DFT results

| formula | space group | system | observed | functional | remark | result |
|---|---|---|---|---|---|---|
| Al1 As2 Ga4 P3 | R3m, rhombohedral | - | - | DFT-PBEsol | - | formation energy per atom -0.39 eV per atom |
| paratellurite (tellurium dioxide) | - | - | optical gap = 3.75 eV (α) | hybrid DFT (HSE06) | - | theoretical band gap 4.14 eV |
| manganese chromium aluminum boride Mn₃CrAl₂B₄ | Cm, monoclinic | - | - | DFT (r2SCAN) | doubtful | V/N 9.0 Å³ per atom |
| silver lanthanum arsenide Ag₂LaAs₂ | P3̄m1, trigonal | - | - | hybrid DFT (HSE06) | - | lowest zone-center optical phonon frequency (negative if imaginary) 61.42 cm-1 |
| chromium tetraboride | Immm, orthorhombic | uniaxial [100] strain of +0.8% | - | DFT-PBEsol | - | electronic DOS in a window of about ±0.2 eV centered on the Fermi energy 0.110 states/eV per atom; strain energy per atom 0.672 meV per atom; uniaxial tensile stress (negative in compression) 3.518 GPa |
| sodium scandium lead oxide NaScPb₂O₆ | R3, rhombohedral | +1% (101̄0) biaxial strain, out-of-plane dimension fixed | - | DFT (LDA) | - | theoretical band gap 0.93 eV |
| CdAu₂Al intermetallic | P4/mmm, tetragonal | - | - | HISS+SOC | - | theoretical band gap 0.00 eV |
| lithium indium niobium oxide LiIn₂NbO₆ | R3, rhombohedral | - | - | DFT-PBEsol | - | static dielectric constant κ 17.4 |